Calculated properties

Crystal & Space group & System & Method & Result \\
\hline
hexagonal BaTlSb & P63mc & (10-10) surface plane, 12.6 Å thick & r2SCAN meta-GGA & surface energy σ 0.68 J/m^2 \\
monoclinic Hf2SnSe6 & C2/m & neutral Se vacancy (next to 3 Hf), relative to the pure elements, supercell of 27 atoms & r2SCAN+D3(BJ) & defect formation energy 2.92 eV \\